tetragonal Fe-Co-Pd compound Fe5Co4Pd (P4/m, tetragonal) | PBEsol | ΔH_f 0.02 eV/atom
rhombohedral manganese zirconium oxide MnZrO3 (R-3, rhombohedral), at the lattice parameters of MnTiO3 | r2SCAN+rVV10 | net magnetization 0.00 Bohr magnetons per atom
orthorhombic sodium antimonide (Pmm2, orthorhombic), [010] axis strained uniaxially by +1.6% | r2SCAN | a-axis lattice constant 3.444 Å | b lattice parameter 5.498 Å | cell parameter along the c axis 6.021 Å | D_calc 2.778 g/cm³ | avg. NN distance r_NN 3.272 Å | minimum first-shell distance around Na 3.228 Å; vs measured: unstrained Na3Sb (hexagonal, P63/mmc): density 2.67 g/cm³ (calculated density)
cubic Ca3AsSb (Pm-3m, cubic) | PBE0@PBE | calculated band gap 1.63 eV
MoAu7 (Im-3m) | PBE | average volume per atom 18.1 Å3/atom
YSc2AlN4 (I-4m2), -0.75% uniaxial strain along [100] | PBEsol | calculated band gap 0.30 eV
α-cesium fluorosulfite (Pnma, orthorhombic), (001) biaxial strain, ε = -3% | PBEsol | longest F bond length in the first coordination shell 1.752 Å | (001) out-of-plane strain 2.532 %
tetragonal Ba3ZnP2Se (P4/mmm, tetragonal) | MACE-MPA-0 (machine-learned potential) | C44 12.45 GPa
tetragonal hafnium titanate (P4/nbm, tetragonal), geometry optimized from the Pban phase | MACE-MPA-0+D3(BJ) (machine-learned potential) | relative total energy (P4/nbm phase taken as zero) 0.000 meV atom⁻¹
Mg2Zn2S3Se (P3m1), +1.6% biaxial strain in the (0001) plane, other dimensions held | SevenNet-l3i5+D3(BJ) (machine-learned potential) | energy difference ΔE with respect to the unstrained lattice 4.927 meV atom⁻¹ | mean in-plane stress (negative in compression) 2.193 GPa
rhombohedral silver lithium chloride AgLiCl2 (R-3m, rhombohedral), [0001] axis strained uniaxially by +0.5% | HSE06@PBE | calculated band gap 4.14 eV
monoclinic As3SbSe3Te3 (Pm, monoclinic) | LDA | average volume per atom 25.4 Å3/atom